First-principles data

Compound, System, Theory, Remark, Result
"freestanding ZrO2 membrane with (110) faces and 8 cation layers, derived from the monoclinic P21/c polymorph", "adsorbate: O as peroxide, atoms added per face per cell: 3, cell area: 39 Å²", r2SCAN+rVV10, not checked against measurements, "E_surf (mean of both faces, relative to the crystal and free O2 at 0 K) 2.24 J/m2; E_form from bulk monoclinic P21/c and free molecular O2 at 0 K 672.6 meV per cation; ΔE per O added as peroxide (from bare film + O2, ΔE < 0 favourable) 0.421 eV; magnitude of the vacuum-level step across the film 0.00 eV; change in ionization potential relative to the bare film (from the bulk VBM, averaged over both surfaces) 1.81 eV"
a free-standing (110) film of 12 cation layers cut from cubic (Fm-3m) HfO2, "bare, held to its symmetry", LDA on r2SCAN+rVV10 geometries, not checked against measurements; keeps its phase only while its symmetry is held, E_surf (mean of both faces) 1.75 J/m2; relative energy with the bulk monoclinic (P21/c) phase set to zero 492.3 meV per cation; magnitude of the vacuum-level step across the film 0.00 eV